DFT results

LDA predicts that tetragonal KNaH2 [P4/mmm] (strained +4.5% in shear between [110] and [001]) (remark: without LO-TO splitting) has a maximum zone-center phonon frequency (no LO-TO splitting) of 856 cm-1. PBE gives orthorhombic SrPbZrTiO6 [Pmm2] a hole conductivity effective mass (directional harmonic mean) of 0.540 m0. Stillinger-Weber (force field) gives trigonal Cd2STe [P3m1] a V/N of 29.1 Å³ per atom. PBE gives CsPbClI2 [P4/mmm] a unit-cell parameter a of 6.451 Å, a cell length c of 5.686 Å, a crystallographic density Dx of 4.417 g/cc and an average distance from each atom to its closest neighbor of 3.287 Å. PBEsol predicts that orthorhombic ScMoGa2 [Pmm2] ((001) biaxial strain, ε = +1%) has a unit-cell parameter a of 2.886 Å, a lattice parameter b of 4.537 Å, a cell length c of 5.172 Å, a crystallographic density Dx of 6.874 g/cc, an average distance from each atom to its closest neighbor of 2.779 Å and a distance from gallium to the closest atom in its first coordination shell of 2.736 Å. PBE gives orthorhombic La3Ni2Sn7 [Cmmm] a V/N of 25.1 Å³ per atom. CHGNet 0.3.0 (machine-learned potential) gives cubic RbTl2Bi [Fm-3m] ((001) biaxial strain, ε = +1.6%) a V/N of 36.1 Å³ per atom. optB88-vdW predicts that a two-dimensional (2D) nanosheet of HfSnTe4 has an average DOS within approximately ±0.2 eV of the Fermi level of 0.385 states/eV per atom. HSE06@PBE gives orthorhombic Si2GeO6 [C222] ((001) biaxial strain, ε = +3%) a calculated smallest direct gap of 6.372 eV. PBE gives Sr2MnO4 [I4/mmm] (+0.8% biaxial strain in the (001) plane) a unit-cell parameter a of 3.843 Å, a cell length c of 12.55 Å, a crystallographic density Dx of 5.270 g/cc, an average distance from each atom to its closest neighbor of 2.101 Å, a distance from oxygen to the closest atom in its first coordination shell of 1.922 Å and a distance from O to its farthest first-shell neighbor of 1.955 Å. In experiments on unstrained Sr2MnO4 (β, K2NiF4 type, I4/mmm), a = 3.787, c = 12.496 Å. PBE gives monoclinic RuCo [C2/m] (ε_[010] = +2.25%, uniaxial) a unit-cell parameter a of 9.332 Å, a lattice parameter b of 2.707 Å, a cell length c of 4.438 Å, a crystallographic density Dx of 10.73 g/cc, an average distance from each atom to its closest neighbor of 2.534 Å and a distance from cobalt to the closest atom in its first coordination shell of 2.513 Å. PBE+D3 gives tetragonal CsPbI3 [I4/mcm] (ε_[100] = +1.2%, uniaxial) an electron band mass of 0.18 m0.